DFT results

According to harmonic transition-state theory on RPBE//rev-vdW-DF2, *SiI$_{2}$N(CH$_{3}$)$_{2}$ → *SiIN(CH$_{3}$)$_{2}$ + *I on t-MoSi$_{2}$(112) (tetragonal phase, Si-terminated) (remark: the saddle has no imaginary mode on a rigid slab) has a log10 k$_{f}$(200 °C) in s⁻¹ of 12.0, a log10 k$_{f}$(300 °C) in s⁻¹ of 12.1, a log10 k$_{f}$(400 °C) in s⁻¹ of 12.1 and a log10 k$_{b}$ (s⁻¹ per site, unit coverages) at 300 °C of 7.4. According to HSE06 on r²SCAN geometries, a Ga atom (bonded to 4 O; 3.55 Å from the defect) at an O vacancy (charge 0; the missing O was bonded to 2 In and 1 Ga; nearest metals Ga at 1.6 Å, In at 1.7 Å, In at 2.5 Å, In at 3.5 Å and In at 3.5 Å) in amorphous InGaZnO$_{4}$ generated with a cooling rate of 270 K/ps (remark: such values missed their lab check; a learned potential made the glass) has a ⁷¹Ga quadrupole coupling C_Q (eQV_zz/h) of 19.1 MHz.